{"formula": "half-Heusler TiPtGe", "sg": "F-43m, no. 216", "case": "substitutional niobium impurity at the titanium site, 1 in 8", "xc": "r2SCAN meta-GGA", "calculated widest gap near the Fermi level [eV]": 1.064, "calculated gap between filled and empty levels [eV]": 0.000}
{"formula": "RbGeF2Cl", "sg": "P21/m, no. 11", "case": "neutral interstitial argon, 40-atom cell", "xc": "HSE12", "calculated widest gap near the Fermi level [eV]": 4.896, "calculated gap between filled and empty levels [eV]": 4.896}
{"formula": "Sc4Al3N7", "sg": "Cm, no. 8", "case": "neutral nitrogen vacancy (site 3 of 7), 42-atom cell", "xc": "HSE06 hybrid DFT", "calculated widest gap near the Fermi level [eV]": 0.830, "calculated gap between filled and empty levels [eV]": 0.000}
{"formula": "CsKNa2Te2", "sg": "C2/m, no. 12", "case": "substitutional mercury impurity at the sodium site, 1 in 8", "xc": "DD-r2SCANH", "calculated widest gap near the Fermi level [eV]": 1.316, "calculated gap between filled and empty levels [eV]": 0.000}
{"formula": "NaZr2VF11", "sg": "C2/m", "case": "O substituting for F (site 4 of 5), 1 in 22", "xc": "DFT (PBEsol)", "remark": "doubtful", "calculated widest gap near the Fermi level [eV]": 2.337}
{"formula": "4H-germanium carbide", "sg": "P63mc, no. 186", "case": "neutral germanium vacancy (site 2 of 2), 32-atom cell", "xc": "MS-B86bl", "calculated widest gap near the Fermi level [eV]": 0.711, "calculated gap between filled and empty levels [eV]": 0.000}
{"formula": "Ca2NCl (calcium nitride chloride)", "sg": "P63/mmc, no. 194", "xc": "r2SCAN meta-GGA", "calculated widest gap near the Fermi level [eV]": 2.833, "calculated gap between filled and empty levels [eV]": 2.833}
{"formula": "Ag2CdSiS3Te", "sg": "Cm", "case": "Br substituting for Te, 1 in 4", "xc": "DFT (PBEsol)", "calculated widest gap near the Fermi level [eV]": 0.371, "calculated gap between filled and empty levels [eV]": 0.000}